First-principles data

Q: What does HSE06 on r²SCAN geometries give for an O atom (bonded to 1 In, 1 Ga and 2 Zn; 2.87 Å from the defect) at interstitial H (charge -1; as H on metal; nearest metals In at 1.8 Å, In at 2.0 Å, Ga at 2.7 Å, Zn at 2.7 Å and Zn at 3.0 Å) in InGaZnO₄ (amorphous) (remark: such values missed their lab check; a learned potential made the glass; usually not the lowest form at this charge; includes a lasting rearrangement of the glass)?
A: The C_Q (e²qQ/h) of ¹⁷O is 3.05 MHz.